{"formula": "hydroxylated α-cristobalite SiO2(101) with 4.9 single silanols per nm²", "case": "reaction O-H* + Co(EtCp)2 → O-Co(EtCp)* + EtCpH (first ligand exchange), 1.63 nm² surface cell", "xc": "HSE06-D3(BJ)//r2SCAN+rVV10 with a ωB97M-V cluster correction", "remark": "r2SCAN+rVV10 missed its lab check on barriers; a spin crossing wasn't calculated; its electronic state is in doubt", "activation barrier relative to the adsorbed state [eV]": 1.37, "transition-state energy relative to the separated reactants [eV]": 0.42, "E_b,rev referenced to the adsorbed products [eV]": 0.63}
{"formula": "Ge(001)-(2×1), bare except at the reaction site", "case": "reaction SiCl3* → SiCl2* + Cl* (decomposition of an adsorbed fragment; the group's Cl moves to a surface Ge atom that is two bonds from its site, and its Si atom bonds to a surface Ge atom that is two bonds from its site) at the two atoms of one dimer (Ge-SiCl3 and Ge-Cl), 2.56 nm² surface cell", "xc": "rev-vdW-DF2//r2SCAN+rVV10", "remark": "r2SCAN+rVV10 missed its lab check on barriers; a state with two lone dangling bonds may have a lower, spin-polarized form; the saddle may be that of another motion", "forward reaction barrier, E_a,fwd [eV]": 1.06, "ΔE‡_rev [eV]": 0.41}